According to ωB97M-V//ωB97X-D3(BJ), the gas-phase dissociation InH2(tBu)⁻ → InH(tBu)⁻ + H (remark: not checked against measurements) has a dissociation energy at 0 K of 2.15 eV. According to r²SCAN+rVV10, the reaction [C2F3O2]* + Ru(tmm)(CO)3 → [C2F3O2]Ru(tmm)(CO)2* + CO (Ru(tmm)(CO)3 = tricarbonyl(trimethylenemethane)ruthenium) at a full inhibitor layer of CF3COOH (bound by CF3COOH → C2O2F3* + ½ H2; 6.3 per nm²) on clean ruthenium (0001) surface (surface cell area 1.57 nm²) (remark: not checked against measurements) has a reaction energy (from the separated reactants to the adsorbed products) of 2.24 eV and a reaction energy (from the separated reactants to the separated products) of 2.38 eV.